Within DFT-HSE06, KMnPO3F3 (P21/c) is found to have a calculated min. direct gap of 3.38 eV.

Fe2CoRh (P4/mmm) was studied in DFT-r2SCAN, where its bare plasma frequency ωpl equals 5.81 eV, its rms band velocity at the Fermi level equals 4.92 ×10⁵ m/s, its bulk resistivity × electron mean free path equals 9.83 ×10⁻¹⁶ Ω m², its lowest free-carrier plasma energy equals 5.60 eV, its maximum plasma energy ħω_p equals 6.19 eV and its ρ0λ along the best axis equals 9.82 ×10⁻¹⁶ Ω m².